Computed values

According to DFT-r2SCAN, BP:C (F-43m, N_C = 6.7×10²⁰ cm⁻³, 1.56% of B sites) (without spin-orbit coupling, periodic arrangement of neutral dopant atoms, undoped bulk r2SCAN cell dimensions) (remark: the same calculation in HSE06 missed its lab check) has a calculated change in the band gap (undoped host with as many electrons in jellium) of -0.005 eV, an optical effective mass (undoped host with as many electrons in jellium) of 0.376 m_e and a unscreened plasma energy (undoped host with as many electrons in jellium) of 1.57 eV.
According to DFT-r2SCAN, interstitial Li in TaN (space group P-62m) (remark: not checked against measurements; may not be converged with the cell's size) has a solution energy (against bulk Li) of 4.81 eV.